Simulation summary

[LDA] BiSbTe3 [P2/m, monoclinic]: excess enthalpy over a mechanical mixture of R-3m Bi2Te3 and R-3m Sb2Te3 = 2.318 meV atom⁻¹